Computed values

We ran r²SCAN+rVV10 on the etch step (*Ge)2(*GeH)GeH + HF(g) + H2O(g) → (*Ge)(*GeH)GeHF + *GeH + H2O(g) (HF breaking the Ge-Ge back bond, with H2O as the proton's relay) on H-Ge(100) surface (2×1, 1 H on each dimer atom) (1.28 nm² supercell) and found that its Ge-F distance at the transition state (a bond that the reaction forms) is 1.84 Å, its O-H distance at the transition state (a bond that the reaction forms) is 1.01 Å, its Ge-H distance at the transition state (a bond that the reaction forms) is 1.87 Å, its scissile F–H bond length in the transition structure is 1.49 Å, its scissile O–H bond length in the transition structure is 1.17 Å and its TS bond distance of the Ge–Ge bond cleaved in the reaction is 3.48 Å. When the etch step F(g) → F (on its neighbour Ge), with none of the surface's bonds parted (the first reaction of F• near the Ge-Ge back bond of (*Ge)GeF3; once the site has reacted with 2 F2) on Si0.5Ge0.5(100)-(2×1), with one F on each dimer atom (1.22 nm² cell) is calculated with r²SCAN+rVV10 (remark: its electronic state is in doubt; one random arrangement of the alloy; the etchant has already bound at the start; the saddle may be that of another motion), the r(Ge-F) at the TS, bond formed is 1.94 Å and the lower limit of the imaginary vibrational frequency at the transition state is 114 cm-1.